Formula & Space group & System & experiment & Theory & Result \\
\hline
Rb$_{4}$Au$_{2}$AsP & Amm2 & - & - & r²SCAN+rVV10 & energy spacing of the two uppermost valence bands 0.72 eV \\
CrNp2Cl8 & C2/m & - & - & r²SCAN+U+rVV10 & shortest Cr–Cl distance 2.39 Å; shortest Np–Cl distance 2.72 Å \\
lithium hexafluoroplatinate(IV) & P4$_{2}$/mnm & - & - & r2SCAN & elastic tensor component C$_{11}$ 76.7 GPa; elastic tensor component C$_{12}$ 57.5 GPa; elastic tensor component C$_{13}$ 33.3 GPa; elastic tensor component C$_{33}$ 111 GPa; elastic tensor component C$_{44}$ 31.3 GPa; elastic tensor component C$_{66}$ 46.7 GPa \\
alpha-MnAs & P63/mmc & - & magnetic anisotropy constant = -0.575 MJ/m³ (single crystal, uniaxial K1, hard axis parallel to c, torque and magnetization measurements), saturation magnetisation = 1.09 T (0 K) & r²SCAN with spin–orbit coupling & MAE per unit volume -0.46 MJ/m³; magnetic anisotropy energy (MAE) -0.099 meV per magnetic atom; spin magnetisation 1.23 T \\
aluminum orthotantalate & Pbcn & - & - & r2SCAN & elastic tensor component C$_{44}$ 137 GPa; elastic tensor component C$_{55}$ 222 GPa; elastic tensor component C$_{66}$ 130 GPa \\
KTP-type KSnO(AsO$_{4}$) & - & Sn-119 Moessbauer spectrometry & - & r2SCAN & ⟨δ⟩ relative to CaSnO$_{3}$ or SnO$_{2}$ 0.05 mm/s \\
Hf$_{3}$Fe$_{7}$Co$_{2}$ & R$\bar{3}$m & - & - & r2SCAN & volume per atom 13.8 Å3/atom \\
LiClO4·H2O & C2/c & - & - & r2SCAN & shortest H–O distance 0.97 Å; shortest Cl–O distance 1.44 Å; shortest Li–O distance 2.06 Å \\
litidionite (KNaCuSi$_{4}$O$_{10}$) & - & - & - & r²SCAN+U & O 2p orbital occupancy per atom 5.2; band center ε_2p − E$_{VBM}$ of occupied O states -3.27 eV \\
Rb2BaFeO4 & I-4 & - & - & r²SCAN+U shifted to the HSE06 gap & long-wavelength refractive index 1.86; high-frequency dielectric constant ε$_{∞}$ 3.47; refractive index at 589 nm 1.94; static electronic birefringence 0.190; Δn at 589 nm 0.241; V-number 11 \\
FeNiGaAl & F$\bar{4}$3m & - & - & r2SCAN & calculated bandgap 0.00 eV \\
SrPd$_{3}$Ge & Imma & - & - & r2SCAN & E$_{form}$ -0.64 eV atom⁻¹ \\
CaCe$_{2}$Se$_{2}$F$_{4}$ & I4/mmm & - & - & r2SCAN & average net Bader charge per Ca atom 1.71 e; average net Bader charge per Ce atom 2.00 e; average net Bader charge per Se atom -1.17 e; average net Bader charge per F atom -0.84 e \\
Gd$_{2}$ZnPo$_{2}$O$_{6}$(SO$_{4}$)$_{2}$ & P$\bar{1}$ & - & - & r2SCAN & magnetization M 0.00 μ_B/atom \\
Sc$_{2}$MgPd & P4/mmm & - & - & r2SCAN & average net Bader charge per Sc atom 1.31 e; average net Bader charge per Mg atom 1.10 e; average net Bader charge per Pd atom -2.85 e \\
Sc$_{4}$RhPt$_{5}$ & C2/m & - & - & r2SCAN & C$_{abs}$/V of a small sphere in water (400–700 nm) 16 μm²/μm³; C$_{abs}$/V of a small sphere in water (700–1350 nm) 5.0 μm²/μm³ \\